DFT results

(111) CdF2 surface, top Cd atom (originally bonded to 7 F) carrying 1 CH3 (the surface has 1 F fewer), surface area of 1.50 nm² per cell / r2SCAN+rVV10 (remark: a state may be metastable) / Bader charge of the Cd atom: 1.24 e / overall QTAIM (Bader) charge of the ligands: -0.40 e / outward displacement of the Cd atom: 0.20 Å / minimum Cd-surface bond length: 2.28 Å / number of surface atoms still bonded to the Cd atom: 5